Cs4PH2I3 in Fmm2, No. 42, (001) surface by r2SCAN → surface energy 0.13 J m⁻²
NiFe2Se3 in Pmmn, No. 59, double counting: fixed, kelvin: 600 by PBEsol+DMFT at 600 K with a fixed double counting → relative DMFT spectral weight of the magnetic ions at the poorer gap edge (taken as 0 for no gap or a gap set by a wide band) 0.00 %
Fe2Ni3Si3 in Cmcm, No. 63, double counting: fixed, bands: r2scan, kelvin: 600 by r²SCAN+DMFT at 600 K with a fixed double counting, paramagnetic → DMFT gap in the paramagnetic phase 0.0 eV, largest dynamically screened local magnetic moment along a single axis in the paramagnetic phase (DMFT) 1.07 Bohr magnetons, largest equal-time local moment along one axis in DMFT 1.94 Bohr magnetons
Sc2SiTe5 in P4/mmm by r²SCAN+rVV10 → cell volume per atom 27.5 Å^3/atom
Al2MoO6 in Pbcn, No. 60 by r2SCAN → cell volume per atom 9.4 Å^3/atom
Ba3Cd2Sc2As2O5 in I4/mmm by r2SCAN → cell volume per atom 18.8 Å^3/atom
MgInAlSiAs4 in I-4, No. 82 by HSE06 → net magnetic moment μ 0.00 μ_B/atom
Li3Sc4Cr3O6(CO3)6 in P-1, No. 2 by r2SCAN (remark: the magnetic order is undecided) → maximum local magnetic moment 2.31 Bohr magnetons, magnetization 0.00 T, FM stabilisation energy against the most favourable competing order -158 meV per magnetic atom
BaMgO2 in P3121, No. 152 by the RPA on formation and cohesion (on r²SCAN's orbitals) → energy of formation from the elements within the RPA -2.87 eV atom⁻¹, E_coh (RPA) 4.89 eV atom⁻¹
Cu3Co4O7 in P3m1, No. 156 by r²SCAN+U → crystal density 6.32 g cm⁻³, E_compound − E_competing phases 36 meV/atom
BiGeRuO7 in P21, No. 4 by r²SCAN+rVV10 → net magnetic moment μ 0.00 μ_B/atom
InTaN in P-3m1, No. 164 by r2SCAN → cell volume per atom 17.0 Å^3/atom